Within r2SCAN, SnPtNb14 (Cmmm) is found to have a C11 of 248 GPa, a C12 of 150 GPa, a C13 of 139 GPa, a C22 of 246 GPa, a C23 of 149 GPa and a C33 of 264 GPa. AgGdSrTe2Se (Cmcm) was studied in r²SCAN+rVV10, where its selenium electric field gradient (Vzz) equals -8.62 ×10²¹ V/m² and its asymmetry parameter of the electric field gradient at Se equals 0.83. Al2Au7Ag (I4/mmm) was studied in r2SCAN, where its silver electric field gradient (Vzz) equals 0.80 ×10²¹ V/m², its asymmetry parameter of the electric field gradient at Ag equals 0.00, its aluminum electric field gradient (Vzz) equals 0.45 ×10²¹ V/m², its asymmetry parameter of the electric field gradient at Al equals 0.00, its modulus of the aluminum nuclear quadrupole coupling e²Qq/h equals 1.61 MHz and its highest pure quadrupole resonance frequency of aluminum equals 0.482 MHz. Within r2SCAN, TiNiZn (P-62m) is found to have an average imaginary part of the interband relative permittivity (800–2500 nm) of 37. MgTi2O5 (C2/c) was studied in r²SCAN shifted to the HSE06 gap, where its direct optical absorption onset E_onset at 1 μm⁻¹ equals 4.55 eV, its computed absorption onset relative to the band gap equals 0.21 eV, its direct optical absorption onset E_onset at 10 μm⁻¹ equals 4.64 eV, its direct contribution to the absorption coefficient at 589 nm equals 0.00 per μm and its maximum theoretical PV efficiency for a 0.5-micrometer-thick absorber (direct absorption only) equals 0.0 %. Within r2SCAN, GaPtRuMg (Pmmm) is found to have a λ at the reflectance dip of 660 nm and a reflectivity at the bottom of the spectral dip of 49 %. Within r2SCAN, BaAu4Al (C2/m) is found to have a computed fundamental gap including spin–orbit effects of 0.00 eV. SrCeGe2O7 (C2) was studied in r2SCAN, where its formation enthalpy equals -2.62 eV atom⁻¹.